First-principles data

According to r2SCAN+rVV10, rhombohedral InSe(0001) with a monoclinic NbSe3(001) overlayer (remark: this method failed a lab check: work of separation) has an interface separation energy of 0.26 J/m².
At the r2SCAN+rVV10 level, cubic YB12(100) with a tetragonal NbAs(001) overlayer (remark: the work of separation and contact potential missed their lab checks) shows an interface separation energy of 2.85 J/m².
According to r2SCAN+rVV10, Rh(001) on AlPO4(10−12) (berlinite structure) (remark: this method failed a lab check: a work of adhesion's change between two substrates) has a work of interfacial separation per unit area of 0.87 J/m², a work of adhesion (capped at twice the metal surface energy) of 0.87 J/m² and a contact angle of 136 deg.
According to r2SCAN+rVV10, P4/nmm SnO(001) on P43212 SiO2(001) has an interface separation energy of 0.40 J/m², a shortest nearest-neighbour distance across the interface of 2.30 Å and an interface dipole potential of -0.92 eV.